Calculations on klockmannite CuSe (space group P63/mmc) with r2SCAN yield an interband contribution to ε2 at 0.5 eV of 15, an interband contribution to ε2 at 0.75 eV of 8.4, an interband contribution to ε2 at 1 eV of 4.3, an interband contribution to ε2 at 1.25 eV of 4.4, an interband contribution to ε2 at 1.5 eV of 2.8 and an interband contribution to ε2 at 2 eV of 7.8.
Calculations on EuVO4 (space group I41/amd) with r2SCAN yield a net magnetization of 1.00 μB/atom.